PBE gives MgFeF4 (Cmmm) a K0 of 89 GPa. MACE-MPA-0 (machine-learned potential) gives ordered NiGe0.5Si0.5 (Pmm2) (remark: doubtful) a K0 of 158 GPa. revPBE predicts that cadmium sulphide (P6_3/mmc) has a K0 of 69 GPa. In experiments on CdS (wurtzite, P63mc), the bulk modulus is 62 GPa (298 K). rigid-ion Morse (force field) gives nickel(II) oxide (R-3m) a K0 of 193 GPa. Experimentally, it has a bulk modulus of 170.99 GPa (trigonal, single crystal, 296 K, isothermal, Hill average, ultrasonic pulse). MACE-MPA-0 (machine-learned potential) gives Ti2MoFe (P2/m) a K0 of 183 GPa. SevenNet-0 (machine-learned potential) predicts that ordered HfVW0.5Mo0.5 (C2/m) has a K0 of 175 GPa. RPBE predicts that CoAu2Cu (C2/m) has a K0 of 142 GPa. MACE-MPA-0 (machine-learned potential) gives B2 TiRu (Pm-3m) a K0 of 232 GPa. PBEsol predicts that VMoC2 (P4/mmm) (on the lattice of VNbC2) has a K0 of 274 GPa. PET-OMat-S (machine-learned potential) gives Co4HfZrSi4 (Cmmm) a K0 of 180 GPa. r2SCAN+rVV10 predicts that ScPb2SbO6 (P4/mmm) has a K0 of 165 GPa. PBEsol predicts that PbTiO3 (Pm-3m) (at 5 GPa) has a K0 of 213 GPa. In experiments on PbTiO3 (tetragonal perovskite, P4mm) at ambient pressure, the bulk modulus is 82.4 GPa (powder, 298 K, Birch-Murnaghan fit, K0' fixed at 4, diamond-anvil X-ray diffraction). SevenNet-l3i5 (machine-learned potential) gives LiAu7O4 (C2/m) a K0 of 81 GPa. MACE-MPA-0 (machine-learned potential) predicts that Zr6NbGeO16 (C2) has a K0 of 199 GPa. r²SCAN gives rock salt zirconium monocarbide a K0 of 231 GPa. In the lab, ZrC (Fm-3m) shows a bulk modulus of 206 GPa (298 K). MACE-MPA-0 (machine-learned potential) gives Cu3In2GaO6 (P-3m1) a K0 of 123 GPa.